DFT results

formula & space group & functional & result \\
\hline
HfZrTi$_{2}$O$_{8}$ (hafnium zirconium titanium oxide) & #6 & SevenNet-l3i5 (machine-learned potential) & V/N 12 Å3/atom \\
SrMoFeP$_{2}$ (strontium molybdenum iron phosphide) & #119 & HSE06 & net magnetic moment μ 0.5 Bohr magnetons per atom \\